Calculated properties

Within BEEF-vdW, Ge3Si3C2 [R3m] is found to have a volume of 16 Å³/atom. Within DFT (r2SCAN), Ge4Sn2S4TeSe [Cm] (-1.5% biaxial strain in the (001) plane) (remark: doubtful: it relaxed to a cell whose proportions differ from the given one's by over 8%; without LO-TO splitting) is found to have a highest zone-center phonon of 266 cm-1. Within PET-MAD-S 1.6 (machine-learned potential), Al$_5$PSb$_4$ [Imm2] (remark: without LO-TO splitting) is found to have a highest zone-center phonon of 400 cm-1. Ca2HgO3 [R-3m] was studied in MACE-MPA-0 (machine-learned potential), where its lowest optical phonon at the zone centre (negative if imaginary) equals 96.35 cm⁻¹.